DFT results

1. PbGa₂SiS₆ (P1): r2SCAN electronic permittivity 6.04
2. Na3Th(PO4)(P2O7) (P-1): r2SCAN electronic permittivity 2.73, lowest optical vibration 48 cm⁻¹, highest vibration at Γ, with the longitudinal shift 1235 cm⁻¹, polar coupling factor 1/ε∞ − 1/ε0 0.277
3. CdBiO$_2$I (Cmc2$_1$): r2SCAN electronic permittivity 5.03
4. W$_2$LaCsO$_8$ (P4/nnc): r2SCAN electronic permittivity 3.31, lowest optical vibration at Γ 45 cm⁻¹, highest vibration at Γ, with the longitudinal shift 963 cm⁻¹
5. SnTiO$_4$ (Cmmm): r2SCAN electronic permittivity 5.30, lowest optical vibration at Γ -100 cm⁻¹, highest vibration at Γ, with the longitudinal shift 784 cm⁻¹
6. Ti$_3$Sc$_2$Ca$_3$O$_{12}$ (Ia-3d): r2SCAN electronic permittivity 3.93, lowest optical vibration at Γ 107 cm⁻¹, highest vibration at Γ, with the longitudinal shift 851 cm⁻¹
7. Hf$_3$SrRa$_2$O$_9$ (P2$_1$/c): r2SCAN electronic permittivity 4.30, lowest optical vibration at Γ 34 cm⁻¹, highest vibration at Γ, with the longitudinal shift 811 cm⁻¹, mean frequency of the polar vibrations 89 cm⁻¹
8. VNbUO$_8$ (P-1): r2SCAN electronic permittivity 6.01
9. YIO$_4$ (P2/c): HSE06 electronic permittivity 4.91, lowest optical vibration at Γ -249 cm⁻¹, highest vibration at Γ, with the longitudinal shift 768 cm⁻¹
10. montroydite (HgO): r2SCAN electronic permittivity 5.73
11. ThAg$_2$Tl$_2$Te$_4$ (C2/m): r2SCAN electronic permittivity 10.27
12. YAg$_3$Cl$_6$ (R-3): r2SCAN electronic permittivity 3.52, lowest optical vibration 27 cm⁻¹, highest vibration at Γ, with the longitudinal shift 281 cm⁻¹, frequency of Ag in step with its own copies 69 cm⁻¹
13. Li$_2$CN$_2$ (I4/mmm): r2SCAN electronic permittivity 2.64
14. K$_2$NbO$_4$H (P2$_1$): r2SCAN electronic permittivity 3.70, lowest optical vibration at Γ 37 cm⁻¹, highest vibration at Γ, with the longitudinal shift 3585 cm⁻¹, mean frequency of the polar vibrations 91 cm⁻¹
15. TaGaSr$_2$O$_6$ (I4/m): r2SCAN electronic permittivity 4.17, lowest optical vibration at Γ 18 cm⁻¹, highest vibration at Γ, with the longitudinal shift 854 cm⁻¹, mean frequency of the polar vibrations 191 cm⁻¹
16. PbLi$_2$GeS$_4$ (I-42m): r2SCAN electronic permittivity 6.70, lowest optical vibration 13 cm⁻¹, highest vibration at Γ, with the longitudinal shift 439 cm⁻¹, largest principal refractive index 2.60, mean Born charge of Ge 2.94 e
17. MoLiS$_2$ (P-1): r2SCAN electronic permittivity 11.68
18. InGaTe5 (I-4): r2SCAN electronic permittivity 12.77
19. LiSrN (P42/mmc): r2SCAN electronic permittivity 5.87, lowest optical vibration 116 cm⁻¹, highest vibration at Γ, with the longitudinal shift 632 cm⁻¹, frequency of Li in step with its own copies 409 cm⁻¹
20. AgLuS$_2$ (I4$_1$md): r2SCAN electronic permittivity 6.98, lowest optical vibration 15 cm⁻¹, highest vibration at Γ, with the longitudinal shift 317 cm⁻¹, frequency of Ag in step with its own copies 56 cm⁻¹
21. WNbRbO$_6$ (Imma): r2SCAN electronic permittivity 5.03, lowest optical vibration at Γ -169 cm⁻¹, highest vibration at Γ, with the longitudinal shift 957 cm⁻¹
22. K$_2$O$_2$ (P-62m): r2SCAN electronic permittivity 2.46, lowest optical vibration at Γ 109 cm⁻¹, highest vibration at Γ, with the longitudinal shift 854 cm⁻¹, mean frequency of the polar vibrations 172 cm⁻¹
23. InB$_5$O$_{10}$H$_2$ (C2): r2SCAN electronic permittivity 2.97, lowest optical vibration at Γ 167 cm⁻¹, highest vibration at Γ, with the longitudinal shift 2235 cm⁻¹, mean frequency of the polar vibrations 310 cm⁻¹
24. Na2TiO3 (C2/m): r2SCAN electronic permittivity 3.96, lowest optical vibration at Γ -56 cm⁻¹, highest vibration at Γ, with the longitudinal shift 686 cm⁻¹